## HgZn2Se2Te [P3m1], neutral Te vacancy, 24-atom cell, from the pure elements
r2SCAN+D3(BJ)+SOC results
remark: doubtful: it includes the strain energy of another functional's geometry
defect formation enthalpy ΔH_f: 1.97 eV

## RbKAuSb (rubidium potassium gold antimonide) [Ama2], neutral antisite K on the Au sublattice (K_Au), 32-atom supercell, elemental reference states
PET-OMat-S (machine-learned potential) results
defect formation enthalpy ΔH_f: 1.23 eV

## intermetallic BaFe2Al9 [P6/mmm], neutral vacant Al site (Va_Al) (10-fold site), 24-atom supercell, elemental reference states
MACE-MPA-0 (machine-learned potential) results
defect formation enthalpy ΔH_f: 1.78 eV

## ordered Mg0.25Cd0.75Te [I-42m], neutral vacant Cd site (Va_Cd) (site 2 of 2), 32-atom supercell, elemental reference states
r2SCAN results
remark: doubtful
defect formation enthalpy ΔH_f: 3.09 eV

## intermetallic BaCu [R-3m], neutral O at an interstitial site (O_i), barium-rich, 28 atoms/cell
MACE-MPA-0 (machine-learned potential) results
defect formation enthalpy ΔH_f: -4.53 eV

## Ti6InBi [Pm-3], neutral Bi vacancy, 32-atom cell, from the pure elements
BEEF-vdW results
remark: doubtful: it includes the strain energy of another functional's geometry
defect formation enthalpy ΔH_f: 3.17 eV

## Hf9Re4O3 (hafnium rhenium oxide) [P63/mmc], neutral N at an interstitial site (N_i), 32-atom supercell, elemental reference states
r2SCAN results
remark: doubtful: a label or description may not fit the structure that was computed
defect formation enthalpy ΔH_f: -3.84 eV

## PtPb3Bi [P42/mnm], neutral Pb vacancy (4-fold site), 40-atom cell, from the pure elements
PBEsol results
remark: doubtful
defect formation enthalpy ΔH_f: 1.28 eV

## intermetallic Mn3FeAl4 [P4/mmm], neutral antisite Al on the Mn sublattice (Al_Mn) (next to 8 Al and 6 Mn), 32-atom supercell, elemental reference states
r2SCAN results
remark: doubtful: it includes the strain energy of another functional's geometry
defect formation enthalpy ΔH_f: 0.89 eV

## Ni2VPO7 [Cm], neutral O vacancy (site 1 of 5), 33-atom cell, from the pure elements
r2SCAN+rVV10 results
defect formation enthalpy ΔH_f: 4.52 eV

## ordered In0.125Ga0.75Al0.125N [F-43m], neutral antisite Al on the Ga sublattice (Al_Ga), 32-atom supercell, elemental reference states
LDA results
remark: doubtful: it includes the strain energy of another functional's geometry
defect formation enthalpy ΔH_f: -1.88 eV

## Cu2HgO4 [I41/amd], neutral Hg vacancy, 28-atom cell, from the pure elements
r2SCAN results
defect formation enthalpy ΔH_f: 3.39 eV

## IrCuB (iridium copper boride) [Fdd2], neutral antisite Ir on the B sublattice (Ir_B), 24-atom supercell, elemental reference states
HSE06 results
remark: doubtful: it includes the strain energy of another functional's geometry
defect formation enthalpy ΔH_f: 5.54 eV

## intermetallic Mg3Zr2Ga3 [Pmmm], neutral vacant Mg site (Va_Mg) (site 2 of 3), 32-atom supercell, elemental reference states
vdW-DF-C09 results
remark: doubtful: it includes the strain energy of another functional's geometry
defect formation enthalpy ΔH_f: 1.38 eV

## Rh2LaB2N [I4/mmm], neutral vacant La site (Va_La), 30-atom supercell, elemental reference states
PBEsol results
defect formation enthalpy ΔH_f: 4.83 eV

## intermetallic Ru3RhAl4 [I4/mmm], neutral antisite Al on the Ru sublattice (Al_Ru) (site 1 of 2), 40-atom supercell, elemental reference states
r2SCAN+SOC results
defect formation enthalpy ΔH_f: 0.27 eV

## intermetallic FePt4Ni3 [I4/mmm], neutral vacant Fe site (Va_Fe), 32-atom supercell, elemental reference states
SOGGA results
remark: doubtful: it includes the strain energy of another functional's geometry
defect formation enthalpy ΔH_f: 2.25 eV

## Ba3CaTe4 [P2/c], neutral Ba interstitial, 32-atom cell, from the pure elements
PBEsol results
defect formation enthalpy ΔH_f: 1.31 eV

## Hf4AuS8 (hafnium gold sulfide) [I-4m2], neutral antisite Au on the Hf sublattice (Au_Hf), 26-atom supercell, elemental reference states
PET-OMat-S (machine-learned potential) results
defect formation enthalpy ΔH_f: 4.57 eV

## Ti2SnN (titanium tin nitride) [P63/mmc], neutral vacant N site (Va_N), 32-atom supercell, elemental reference states
HSE06 results
remark: doubtful: it includes the strain energy of another functional's geometry
defect formation enthalpy ΔH_f: 3.91 eV

## ordered Ta0.5Nb0.5C [P31m], neutral antisite Nb on the Ta sublattice (Nb_Ta) (3-fold site), 36-atom supercell, elemental reference states
PET-MAD-S 1.6 (machine-learned potential) results
defect formation enthalpy ΔH_f: -0.14 eV

## ordered CdS0.5Se0.5 [I212121], neutral vacant S site (Va_S) (site 1 of 2), 32-atom supercell, elemental reference states
PBEsol results
defect formation enthalpy ΔH_f: 2.77 eV

## intermetallic TiCu2Al3 [Pm], neutral vacant Cu site (Va_Cu) (11-fold site), 24-atom supercell, elemental reference states
LDA results
remark: doubtful: it includes the strain energy of another functional's geometry
defect formation enthalpy ΔH_f: 1.62 eV

## yavapaiite-type ZrBaP2O8, neutral O self-interstitial (O_i), 36-atom supercell, elemental reference states
r2SCAN results
defect formation enthalpy ΔH_f: 1.76 eV

## intermetallic Cs2SrMgBi2 [P-4m2], neutral vacant Cs site (Va_Cs), 24-atom supercell, elemental reference states
r2SCAN results
defect formation enthalpy ΔH_f: 2.23 eV

## Cs2TlMnCl6 [Fm-3m], neutral Tl-on-Cs antisite, 40-atom cell, from the pure elements
HSE06 results
remark: doubtful: it includes the strain energy of another functional's geometry
defect formation enthalpy ΔH_f: 2.41 eV

## Ti2NbSi6 [C222], neutral H interstitial, 36-atom cell, from the pure elements
LDA results
remark: doubtful: it includes the strain energy of another functional's geometry
defect formation enthalpy ΔH_f: -0.27 eV

## CoBaS2O8 [C2/m], neutral He at an interstitial site (He_i), 36-atom supercell, elemental reference states
r2SCAN results
defect formation enthalpy ΔH_f: 0.16 eV

## MgCd4HgTe6 (magnesium cadmium mercury telluride) [Cm], neutral vacant Te site (Va_Te) (site 6 of 6), 36-atom supercell, elemental reference states
HSE06 results
remark: doubtful: it includes the strain energy of another functional's geometry
defect formation enthalpy ΔH_f: 2.16 eV

## CaZrFe4Si4 (calcium zirconium iron silicide) [P4/mmm], neutral vacant Zr site (Va_Zr), 40-atom supercell, elemental reference states
PBEsol results
defect formation enthalpy ΔH_f: 5.03 eV

## MgSO4 [Pmn21], neutral O vacancy (site 1 of 3), 24-atom cell, from the pure elements
SevenNet-l3i5 (machine-learned potential) results
defect formation enthalpy ΔH_f: 2.59 eV

## ZrFe3Ge2 (zirconium iron germanide) [P63/mmc], neutral Fe self-interstitial (Fe_i), 36-atom supercell, elemental reference states
PBEsol results
defect formation enthalpy ΔH_f: 0.87 eV